Simulation summary

Within transition-state theory on rev-vdW-DF2//r2SCAN+rVV10, HfCl4 adsorbed on a full inhibitor layer of 3-hexyne (bound by hexyne + H* → C6H11*; 2.7 per nm²) on amorphous MoO3 with 4.1 OH per nm² (a model of molybdenum's native oxide) (1.46 nm² cell) (remark: not checked against measurements; one patch of a glass that a learned potential made; with estimated vibrations) is found to have a Arrhenius activation energy of molecular desorption (250 °C) of 0.79 eV, a log10 of the rate constant of molecular desorption in s⁻¹ (150 °C) of 8.4, a log10 of the rate constant of molecular desorption in s⁻¹ (250 °C) of 10.2 and a log10 of the rate constant of molecular desorption in s⁻¹ (350 °C) of 11.4.